First-principles data

* α-quartz SiO2(0001) surface with 9.7 F atoms/nm², etch step (*O)2SiF2 + H(g) → (*O)SiHF2 + *O• (H• breaking the Si-O back bond, from the Si side), supercell cross-section 1.44 nm²: rev-vdW-DF2//r2SCAN+rVV10 (remark: not checked against measurements) adsorption energy of the pre-reaction complex (negative if exothermic) -0.06 eV, ΔE (separated reactants → product) 1.67 eV
* Ga-Zn-O in the amorphous phase (Ga:Zn at. ratio 2:1), O atom (bonded to 2 Ga and 1 Zn; 2.19 Å from the defect) at interstitial H (charge -1; as a hydroxyl; nearest metals Ga at 2.4 Å, Zn at 2.5 Å, Ga at 2.7 Å, Zn at 2.8 Å and Ga at 2.9 Å): r2SCAN (remark: such values missed their lab check; a learned potential made the glass; metals trap two of the electrons; includes a lasting rearrangement of the glass) C_Q(¹⁷O) 5.15 MHz, electric-field-gradient (EFG) asymmetry η 0.81
* *SiH2I2 → *SiHI2 + *H on the Si/Ti-terminated Ti5Si3(0001) facet: optB88-vdW//rev-vdW-DF2 (remark: not checked against measurements; the program warned about an electronic state; an adsorbate has partly split) energy change of the surface reaction, each species adsorbed on its own -1.23 eV
* initially bare W(110), after adding 14.2 O per nm², one impact of a neutral 15 eV Ar atom, incident along the normal, aimed at a point 0.1 Å from the highest atom, which is O, on a line that passes 0.11 Å from O 1.2 Å above the top and 1.60 Å from W at the top, slab at 0 K, at the moment of the greatest force on the projectile: r2SCAN molecular dynamics (remark: one trajectory, not a mean) net force on the projectile 17.8 eV/Å, projectile–O nearest-neighbor distance 1.70 Å, projectile position along the inward surface normal, with the highest host atom as zero -2.48 Å, E_kin of the projectile 4.24 eV
* diamond cubic elemental silicon, defect pair of substitutional Se and substitutional Al (Se_Si–Al_Si), charge 0, spin 1/2, about C3v symmetry, nucleus: Si with 4 Si at 2.36 Å, 3.7 Å from the atom with the most spin, mean of 6 alike: HSE06 (remark: probably depends on the cell's size; the isotropic part lacks core polarization) ²⁹Si isotropic hf coupling (Axx + Ayy + Azz)/3 -16.6 MHz, anisotropic ²⁹Si hyperfine constant b (A∥ = a + 2b) -0.83 MHz
* substitutional Cl at the O site in a-InGaZnO with In:Ga:Zn = 3:2:1, on O site, pre-defect bond distances to Ga/In/In = 1.84/2.08/2.11 Å: HISS (remark: a learned potential made the glass; not checked against measurements; one site in one model; a lower form exists; it settled at another place or with other bonds; includes a lasting rearrangement of the glass) Fermi level, counted upwards from the conduction band minimum, at which the ion takes two electrons and parts into a neutral O vacancy and a distant ion (charge +1) 0.67 eV
* In-Zn-O in the amorphous phase (In:Zn at. ratio 1:2), Zn atom (bonded to 5 O; 2.71 Å from the defect) at interstitial H (charge +1; as a hydroxyl; nearest metals Zn at 2.5 Å, Zn at 2.5 Å, Zn at 2.7 Å, Zn at 2.7 Å and In at 2.8 Å): r2SCAN (remark: not checked against measurements; a learned potential made the glass; without the cell's charged background, about 0.2 eV higher per unit of positive charge; with the core hole its sign may differ) initial-state Zn 1s core-level binding energy shift relative to the Zn average in the defect-free film 0.02 eV, initial-state Zn 1s core-level shift (CLS) from the same atom's binding energy in the pristine structure -0.15 eV
* clean InAs(001)-β2(2×4), reaction GaCl3(g) → GaCl2* + Cl* (dissociative adsorption) at the two atoms of one dimer (bare As and bare As), the dimer is a top one, 2.96 nm² cell: r2SCAN+rVV10 change in activation energy on including ZPE, with the adsorbed state as the initial state -0.02 eV, ZPE(TS) − ZPE(separated reactants) 0.00 eV, ΔZPE_ads before reaction 0.02 eV, zero-point correction to ΔE_rxn, from the separated reactants to the product 0.00 eV